{"formula": "AgScSn", "sg": "No. 189", "xc": "r²SCAN", "shortest Ag–Sn distance [angstrom]": 2.74, "shortest Sc–Sn distance [angstrom]": 3.03}
{"formula": "Fe3O24P6TeV2", "sg": "No. 1", "xc": "r²SCAN+U", "highest spin moment in any atom-centred sphere [μ_B]": 4.01}
{"formula": "PbPu2Ru", "sg": "No. 123", "xc": "r²SCAN", "CIE 1976 lightness": 79, "CIE 1976 a* coordinate": 2, "CIELAB yellow-blue coordinate b*": 3, "C*": 3}
{"formula": "B3Be4KO9", "sg": "No. 13", "xc": "r²SCAN", "band gap pressure coefficient [meV/GPa]": 64.1, "calculated volume deformation potential of the band gap a_V [eV]": -6.84, "calculated dE_g^dir/d ln V [eV]": -6.82, "modulus of hydrostatic compression [GPa]": 107}
{"formula": "ordered InTe0.5Se0.5", "sg": "No. 187", "xc": "GW (G₀W₀@r²SCAN)", "calculated bandgap energy [eV]": 0.90}
{"formula": "C8H8Cl2CoN2S2", "sg": "No. 15", "xc": "r²SCAN+rVV10", "m_h* (7° from a*) [m_0]": 1.2, "hole effective mass at 7° from the c axis [m_0]": 12, "hole mass along the b-axis [m_0]": 19}
{"formula": "Sr2BiScO6", "sg": "R-3", "xc": "r²SCAN shifted to the HSE06 gap", "long-wavelength refractive index": 2.01, "electronic dielectric constant": 4.05, "real part of the complex refractive index at 589 nm": 2.07, "double refraction at long wavelengths": 0.027, "optical anisotropy Δn (589 nm)": 0.026, "Abbe number": 25}
{"formula": "CaMgO6Ti2", "sg": "No. 15", "xc": "r²SCAN", "mean net atomic charge of Ca from Bader analysis [e]": 1.64, "mean net atomic charge of Mg from Bader analysis [e]": 1.75, "mean net atomic charge of Ti from Bader analysis [e]": 2.28, "mean net atomic charge of O from Bader analysis [e]": -1.32}